## amorphous SiBCN (hydrogen content 8 at.%, cell composition Si28B24N54C8H10), reaction B-C + HF → B-F + H-C of one molecule with one B-C bond, one typical scissile bond (1.57 Å), attack at B bearing 2 N and 1 C, leaving-group C attached to 2 B and 2 Si at 108°, 113° and 114° to the scissile bond
PBE0-D3(BJ) on r2SCAN+rVV10 geometries results
remark: the same calculation in r2SCAN+rVV10 missed its lab check on reaction energies; the glass is a bond-switching model; this glass's gap and easiest reactions may be those of defects; the molecule splits at another bond first
energy of reaction from the separated gas molecule and glass, negative when energetically favored: -0.98 eV

## (101)-oriented α-cristobalite SiO2 with a single-silanol surface concentration of 4.9 × 10¹⁴ cm⁻², C atom (in C3H10HfNO2; bonded to 3 H and C) of the adsorbed product of the step O-Hf(NEtMe)2(OH)* + H2O → O-Hf(NEtMe)(OH)2* + HNEtMe (earlier: Hf(NEtMe)4 binds at O-H and loses NEtMe as HNEtMe, then H2O replaces the grafted group's NEtMe with OH, releasing HNEtMe), 0.61 nm⁻² coverage
r2SCAN ΔSCF on r2SCAN+rVV10 geometries results
remark: not checked against measurements; the product may have lower forms
ΔBE(C 1s) vs. C bonded to 3 H and 1 C in Hf(NEtMe)4(g): 0.19 eV
initial-state part of the C 1s shift (relative to C bonded to 3 H and C in gaseous Hf(NEtMe)4): 0.56 eV
final-state (screening) part of the C 1s shift (relative to C bonded to 3 H and C in gaseous Hf(NEtMe)4): -0.37 eV

## amorphous In-Ga-Zn oxide (In:Ga:Zn = 4:2:3), H atom (neighbours Ga at 1.60 Å (which has 3 O), Zn at 2.04 Å (3 O); nearest O at 2.65 and 2.77 Å) at an O vacancy holding one H (charge -1; as H on metal; the missing O was bonded to 1 In, 1 Ga and 2 Zn; nearest metals Ga at 1.7 Å, Zn at 2.1 Å, In at 2.5 Å, Zn at 2.9 Å and Zn at 3.5 Å)
LAK on r2SCAN geometries results
remark: such values missed their lab check, which had only other elements; a learned potential made the glass; it may ionize in a larger cell; metals trap two of the electrons, and in HSE06 such forms are almost never as stable as charge +1
²H quadrupole coupling constant C_Q: 0.069 MHz
asymmetry parameter of the nuclear quadrupole interaction: 0.19

## L21 AlNi2Zr, relaxed using the r2SCAN functional
PBEsol + Boltzmann transport with a constant mean free path results
remark: not checked against measurements; the lattice has imaginary phonons at 295 K in one or more functionals
three-axis average of the transverse orbital MR at a field-mean free path product of 100 T nm: 1.4 %
three-axis average of the transverse orbital MR at a field-mean free path product of 1000 T nm: 41 %
longitudinal orbital magnetoresistance Δρ/ρ at Bℓ = 100 T nm, averaged over three axes: 0.91 %
longitudinal orbital magnetoresistance Δρ/ρ at Bℓ = 1000 T nm, averaged over three axes: 14 %

## gas-phase reaction LaCl3(PH3)⁻ → LaCl3⁻ + PH3
ωB97M-V//ωB97X-D3(BJ) results
remark: not checked against measurements
0 K dissociation energy: 0.24 eV

## gaseous HfCl4(PMe3)⁺, doublet, cation of: tetrachloro(trimethylphosphine)hafnium
ωB97X-D3(BJ) results
maximum Hirshfeld atomic spin population for Cl: 0.05
sum of Hirshfeld atomic spin populations over the PMe3 ligand: 0.82

## β-Si3N4(0001) with 6.0 NH2 and 6.0 NH per nm², band of the N-H stretch of hydrogen-bonded NH bonded to two Si (one mode per cell) at the reacting site after the step N-H* + SiMe3(NMe2) → N-SiMe2(NMe2)* + CH4, 1.5 nm² cell
r2SCAN+rVV10 results
remark: not checked against measurements; the product may have lower forms
per-cell infrared absorption intensity for light polarized normal to the surface: 43 km/mol

## Pd2Si in P-62m, migration of the nitrogen interstitial, in the (001) plane, where transport is slowest
r2SCAN+rVV10 + harmonic transition-state theory on rescaled r2SCAN geometries and vibrations results
remark: not checked against measurements; one saddle of the network is mostly a move of host atoms, with an assumed prefactor
log10 of the diffusion coefficient in m²/s at 100 °C: -31.1
log10 of the diffusion coefficient in m²/s at 400 °C: -20.3
log10 of the diffusion coefficient in m²/s at 800 °C: -15.3
activation energy for diffusion from the Arrhenius slope at 400 °C: 1.79 eV
log₁₀[D₀/(m² s⁻¹)] at 400 °C: -6.9

## hydrogenated amorphous silicon carbonitride (SiCN:H) with 39% H (modelled as Si36N22C28H54), reaction Si-CH3 + H2 → Si-H + CH4 of one molecule with one Si-CH3 bond, lowest found in a search over such bonds
PBE0-D3(BJ) on r2SCAN+rVV10 geometries results
remark: the same calculation in r2SCAN+rVV10 missed its lab check on reaction energies; the glass is a bond-switching model
E(reacted glass) + E(gas-phase by-product) − E(pristine glass) − E(gas-phase reactant): -0.56 eV

## single N-for-O substitution in amorphous-phase Ga2O3, O site with O–Ga bonds of 1.83, 1.93 and 1.95 Å before defect formation, εF at the CBM, μ = ½E(N2) and ½E(O2)
DFT (r2SCAN) results
remark: a learned potential made the glass; not checked against measurements, and a related check on crystals missed; a single hole may be bound too weakly; one site in one model
formation energy of the defect in the 0 charge state: 4.65 eV

## amorphous In-Ga-Zn oxide (In:Ga:Zn = 1:2:1), O atom (of a hydroxyl; neighbours Ga at 1.92 Å (which has 5 O), Zn at 2.07 Å (5 O); H at 0.971 Å; 0.97 Å from the defect) at interstitial H (charge -1; as a hydroxyl; nearest metals Ga at 2.4 Å, Zn at 2.5 Å, Zn at 2.5 Å, In at 2.6 Å and Ga at 2.8 Å)
r2SCAN ΔSCF results
remark: a learned potential made the glass; metals trap two of the electrons, and in HSE06 such forms are almost never as stable as charge +1; without the cell's charged background, about 0.2 eV higher per unit of positive charge
EB(O 1s) − ⟨EB(O 1s, defect-free film)⟩: 1.31 eV

## CH3NH2 on Ru(0001)
detailed balance with unit sticking on r2SCAN+rVV10//rev-vdW-DF2 results
remark: the same calculation in rev-vdW-DF2 missed its lab check on binding energies
base-10 logarithm of the desorption rate constant in s⁻¹ at 200 °C: 1.3
base-10 logarithm of the desorption rate constant in s⁻¹ at 300 °C: 3.9
base-10 logarithm of the desorption rate constant in s⁻¹ at 400 °C: 5.7